Computed values

* gaseous RuH4(O): ωB97X-D3(BJ) dipole moment 1.12 D
* gaseous Pd(MeCp)(allyl), name: (allyl)(methylcyclopentadienyl)palladium: ωB97M-V without VV10//ωB97X-D3(BJ) dipole moment 1.16 D